DFT results

When Sc$_2$PBi [R$\bar{3}$m, #166] is calculated with BEEF-vdW, the computed bandgap energy is 0.00 eV.
When the (010) surface of Cs2TlAs [P21/m] (9.9 Å film) is calculated with HSE12s, the computed bandgap energy is 0.88 eV.
We ran PBEsol+DMFT on MgHfTiAg [Cmm2, #35] and found that its computed bandgap energy is 0.00 eV.
We ran hybrid DFT (HSE06) on the (001) surface of AuBiO2 [P21/m] (11.8 Å film) and found that its computed bandgap energy is 2.46 eV.
When the AgSbSe$_3$(100) surface [C2/m, #12] (film 20.4 angstroms in thickness) is calculated with DFT (LDA), the computed bandgap energy is 0.00 eV.
When the (010) surface of BiIn3Se6 [P21/m] (6.2 Å film) is calculated with DFT (LDA), the computed bandgap energy is 0.42 eV.
When Rh4Co [I4/m] is calculated with vdW-DF-C09, the computed bandgap energy is 0.00 eV.
We ran DFT-PBEsol on MgLa$_2$Al [Fm$\bar{3}$m, #225] and found that its computed bandgap energy is 0.00 eV.
When the zinc dibromide(110) surface [I$\bar{4}$2d, #122] (film 8.2 angstroms in thickness) is calculated with hybrid DFT (HSE06), the computed bandgap energy is 4.51 eV.
When the FePt$_4$Ni$_4$(100) surface [I4/mmm, #139] (film 7.8 angstroms in thickness) is calculated with mBEEF, the computed bandgap energy is 0.00 eV.
We ran vdW-DF-cx on NiAgCu2 [R3m] and found that its computed bandgap energy is 0.00 eV.
When the MgGa$_2$GeN$_4$(100) surface [I$\bar{4}$2m, #121] (film 4.6 angstroms in thickness) is calculated with r2SCAN+SOC, the computed bandgap energy is 0.00 eV.
When NaBeSb [P4/nmm] is calculated with DFT-PBEsol, the computed bandgap energy is 0.58 eV.
When BaLaGeSn [Amm2, #38] is calculated with HSE03, the computed bandgap energy is 0.00 eV.
When the Ca$_2$Pd$_6$Si(0001) surface [R$\bar{3}$m, #166] (film 20.2 angstroms in thickness) is calculated with hybrid DFT (HSE06), the computed bandgap energy is 0.00 eV.
We ran DFT (r2SCAN) on NbPd2 [Fmmm] and found that its computed bandgap energy is 0.00 eV.